- dhcp iron monohydride: r²SCAN average DOS within approximately ±0.4 eV of the Fermi level 0.430 states/eV per atom, near-E$_F$ spin polarization -62.50 %, largest atomic spin magnetic moment 2.622 Bohr magnetons